DFT results

[r²SCAN+rVV10] Sr2As3 (Pnna, orthorhombic): electrons per atom (filled shells, As 4s) = 1.8, band centre from the Fermi level (filled shells, As 4s) = -10.71 eV, electrons per atom (filled shells, As 4p) = 4.0, band centre from the Fermi level (filled shells, As 4p) = -2.77 eV
[r²SCAN+rVV10] AuSnSb2 (Cmmm, orthorhombic): shear modulus = 24.7 GPa, Young's modulus = 66.5 GPa, Poisson ratio = 0.34, density = 9.14 g/cm³, hydrostatic bulk modulus = 71.2 GPa, universal anisotropy index = 5.0
[r²SCAN] cubic pyrochlore Ca2Os2O7: mean Bader basin volume (Ca) = 11.7 Å³, mean Bader basin volume (Os) = 10.7 Å³, mean Bader basin volume (O) = 12.8 Å³
[r²SCAN+rVV10] NiHfTe2 (Cmce, orthorhombic): formation energy = -0.73 eV/atom
[r²SCAN] Mn2Cu4InSn (R-3m, rhombohedral): mean Bader charge (Mn) = 0.64 e, mean Bader charge (Cu) = -0.36 e, mean Bader charge (In) = 0.15 e, mean Bader charge (Sn) = 0.00 e
[r²SCAN+rVV10] TlCuTcBr6 (P312, trigonal): sizes of spin moments (with spin-orbit coupling, Tc) = 2.02 μB
[r²SCAN] Nb3Mn8In (Cm, monoclinic): elastic constant (C46) = 1.6 GPa
[r²SCAN] Eu5(BO3)3F (Pnma, orthorhombic): net magnetic moment = 1.94 μB/atom
[r²SCAN+rVV10] BaYAgS3 (P2_1/m, monoclinic): elastic constant (C46) = 0.7 GPa
[r²SCAN] CoSbP (P21/c): distance to the next valence band = 0.56 eV
[r²SCAN] Sc3Pd7 (C2/m, monoclinic): unscreened plasma energy of free electrons = 3.63 eV, least unscreened plasma energy over polarisations = 3.52 eV, lowest plasmon = 9.56 eV, sunlight absorbed by an opaque piece = 47 %, daylight through a 10 nm film = 19 %, width of hyperbolic range = 0.00 eV
[r²SCAN] HfOSe (P2_13, cubic): field gradient Vzz (Hf) = 12.5 ×10²¹ V/m², field gradient's asymmetry (Hf) = 0.00, quadrupole coupling size (Hf) = 1022 MHz, highest NQR line (Hf) = 219 MHz, field gradient Vzz (O) = -3.23 ×10²¹ V/m², field gradient's asymmetry (O) = 0.00